La2MgCo2 in P4/mbm, No. 127, (100) face
functional: r²SCAN
vacuum work function: 2.22 eV

V2RuOs in Fm-3m, (211) surface
functional: r²SCAN
vacuum work function: 4.09 eV

SrZnGe2 in Cmcm, No. 63, (111) face
functional: r²SCAN
vacuum work function: 3.46 eV

rock-salt ScS in Fm-3m, No. 225, (100) face
functional: r²SCAN
vacuum work function: 2.73 eV